HISS gives Ta4SiCN2 [Pmm2] a density of states within about 0.2 eV of the Fermi level of 0.230 states/eV per atom.
SG4 predicts that Cd1 Cu2 Pb1 S2 Te2 [Fmm2, orthorhombic] (at 2 GPa) has a density of states within about 0.2 eV of the Fermi level of 0.299 states/eV per atom.
GGA-PBEsol predicts that Ta2 V3 [Fmmm, orthorhombic] has a density of states within about 0.2 eV of the Fermi level of 1.354 states/eV per atom.
rVV10 gives F1 Ti1 [R-3m, rhombohedral] (at 3 GPa) a density of states within about 0.2 eV of the Fermi level of 0.350 states/eV per atom and a mean Fermi velocity of 1.552 10⁵ m/s.
r²SCAN predicts that Ru1 Ta1 Ti2 [P4/mmm, tetragonal] has a density of states within about 0.2 eV of the Fermi level of 0.865 states/eV per atom, a mean Fermi velocity of 3.893 10⁵ m/s, a Drude plasma energy (mean over directions) of 5.062 eV, a Drude plasma energy (in the basal plane) of 5.702 eV, a Drude plasma energy (along c) of 3.441 eV and a resistivity times mean free path, ρλ (mean over directions) of 8.759 10⁻¹⁶ Ω m².
GGA-PBEsol gives Bi1 In2 S1 [R-3m, rhombohedral] a density of states within about 0.2 eV of the Fermi level of 0.504 states/eV per atom, a mean Fermi velocity of 7.709 10⁵ m/s, an elastic constant C11 of 64.55 GPa, an elastic constant C12 of 47.92 GPa, an elastic constant C13 of 51.30 GPa and an elastic constant C33 of 57.03 GPa.
HSE predicts that TaRuCu [I4mm] has a density of states within about 0.2 eV of the Fermi level of 0.340 states/eV per atom and a mean Fermi velocity of 1.752 10⁵ m/s.
HSE gives In1 N2 Ti4 Zn1 [P-6m2, hexagonal] a density of states within about 0.2 eV of the Fermi level of 0.318 states/eV per atom.
HSE gives BaCu2Al [P63/mmc] a density of states within about 0.2 eV of the Fermi level of 0.479 states/eV per atom.
GGA-PBEsol gives CaAg3Ga [I4mm] (on the lattice of SrAg3Ga) a density of states within about 0.2 eV of the Fermi level of 0.447 states/eV per atom, a Drude plasma energy (mean over directions) of 5.378 eV, a Drude plasma energy (in the basal plane) of 5.717 eV, a Drude plasma energy (along c) of 4.628 eV, a resistivity times mean free path, ρλ (mean over directions) of 13.39 10⁻¹⁶ Ω m² and a resistivity times mean free path, ρλ (in the basal plane) of 11.79 10⁻¹⁶ Ω m².
OFR2 predicts that Ga1 P1 Zr2 [R-3m, rhombohedral] has a density of states within about 0.2 eV of the Fermi level of 0.268 states/eV per atom and a mean Fermi velocity of 3.674 10⁵ m/s.
HSE predicts that Cd2La2Sb2N [I4/mmm] (on the lattice of Mg2La2Sb2N) has a density of states within about 0.2 eV of the Fermi level of 0.323 states/eV per atom.
AM05 gives Ni3GaSi2 [P6/mmm] a density of states within about 0.2 eV of the Fermi level of 0.338 states/eV per atom.
HSE predicts that In3 Rh2 [P-3m1, trigonal] (-2.4% uniaxial strain along [0001], other dimensions held) has a density of states within about 0.2 eV of the Fermi level of 0.527 states/eV per atom, an energy relative to the unstrained cell of 8.847 meV/atom and a uniaxial stress, positive in tension of -6.287 GPa.
r²SCAN predicts that LaAuPdIn [R3m] has a density of states within about 0.2 eV of the Fermi level of 0.607 states/eV per atom, a mean Fermi velocity of 5.392 10⁵ m/s, a Drude plasma energy (mean over directions) of 5.048 eV, a Drude plasma energy (in the basal plane) of 5.608 eV, a Drude plasma energy (along c) of 3.682 eV and a resistivity times mean free path, ρλ (mean over directions) of 13.01 10⁻¹⁶ Ω m².
LDA gives Ga7 Zn1 [Fm-3m, cubic] a density of states within about 0.2 eV of the Fermi level of 0.369 states/eV per atom.
LDA predicts that hexagonal C40 TiSi2 has a density of states within about 0.2 eV of the Fermi level of 0.399 states/eV per atom.
rev-vdW-DF2 predicts that Hf2Se3Te [Cm] (at 4 GPa) has a density of states within about 0.2 eV of the Fermi level of 0.135 states/eV per atom.
optB86b-vdW gives Al1 Ga3 N3 P1 [P3m1, trigonal] a density of states within about 0.2 eV of the Fermi level of 0.060 states/eV per atom.
LDA predicts that NbCo2Cu [Fm-3m] (on the lattice of NbCo2Al) has a density of states within about 0.2 eV of the Fermi level of 0.448 states/eV per atom, a mean Fermi velocity of 3.217 10⁵ m/s and a largest spin moment on one atom of 0.000 μB.
rev-vdW-DF2 gives Hf1 N1 Sc1 Sn1 [P-3m1, trigonal] a density of states within about 0.2 eV of the Fermi level of 0.325 states/eV per atom.
r²SCAN gives TaRh7 [Fm-3m] a density of states within about 0.2 eV of the Fermi level of 0.950 states/eV per atom.
BEEF-vdW gives Ga1 Zn2 Zr1 [P4/mmm, tetragonal] a density of states within about 0.2 eV of the Fermi level of 0.320 states/eV per atom and a mean Fermi velocity of 6.234 10⁵ m/s.
r²SCAN predicts that Ba1 Si3 Zn1 [I-4m2, tetragonal] has a density of states within about 0.2 eV of the Fermi level of 0.331 states/eV per atom, a Drude plasma energy (mean over directions) of 4.784 eV, a Drude plasma energy (in the basal plane) of 5.768 eV, a Drude plasma energy (along c) of 1.456 eV, a resistivity times mean free path, ρλ (mean over directions) of 17.31 10⁻¹⁶ Ω m² and a resistivity times mean free path, ρλ (in the basal plane) of 12.21 10⁻¹⁶ Ω m².